Simulation summary

Formula & Space group & System & experiment & Method & Remark & Result \\
\hline
Ti3Fe2Zn & P4/mmm & at 2.5 GPa & - & HSEsol & without LO-TO splitting & maximum zone-center phonon frequency (no LO-TO splitting) 385 1/cm \\
YScSb$_2$ & R-3m, rhombohedral & - & - & rSCAN & - & theoretical bandgap 0.00 eV \\
RbSnInBr$_4$Cl$_2$ & C2, monoclinic & - & - & WC & doubtful: the cell and its end members may not have kept one structure & mixing enthalpy with respect to P312 RbSnInCl$_6$ and P312 RbSnInBr$_6$ 0.266 meV/atom \\
YLu$_3$Zr$_2$P$_6$ & Amm2, orthorhombic & +0.75% biaxial strain in the (010) plane & - & PET-OMAD-S (machine-learned potential) & - & min. optical phonon freq. at Γ (imag. as negative) 51.81 1/cm \\
gadolinium vanadate & P2/c, monoclinic & on the lattice of GdTaO4 & - & DFT-HSE06 & - & min. optical phonon freq. at Γ (imag. as negative) -95.81 1/cm \\
YLiAu$_4$ & R3m, rhombohedral & - & - & PET-MAD-S 1.6 (machine-learned potential) & without LO-TO splitting & maximum zone-center phonon frequency (no LO-TO splitting) 448 1/cm \\
SnGe & R-3m, rhombohedral & +2% biaxial strain in the (0001) plane, other dimensions held & - & PET-OMat-S (machine-learned potential) & - & elastic strain energy 7.133 meV/atom; ⟨σ$_∥$⟩ (tension positive) 1.766 GPa \\
BaRhAs$_2$ & R-3m, rhombohedral & - & - & DFT-PBEsol & - & basal-plane ρλ 14.58 10⁻¹⁶ Ω m²; c-axis resistivity–mean free path product 30.92 10⁻¹⁶ Ω m² \\
ZrIrGe & P-62m, hexagonal & - & - & DFT-PBEsol & - & ΔE$_f$ -0.93 eV per atom \\
Ta$_2$Mo$_3$C$_2$N$_3$ & P3m1, trigonal & - & - & PBEsol+DMFT & - & largest persistent d-electron local moment in the paramagnet 0.085 μB; maximum short-time (τ = 0) d-shell moment 1.706 μB; quasi-particle mass in units of the bare band mass 1.070 \\
α-silver gallium oxide & R-3m, rhombohedral & +2% uniaxial strain along [11-20], other dimensions held & unstrained AgGaO2 (α, R-3m): band gap 2.4 eV & GLLB-SC & - & theoretical bandgap 1.54 eV \\
LiFeBr4 & I-4 & - & - & LAK & - & net magnetization 0.83 μB/atom \\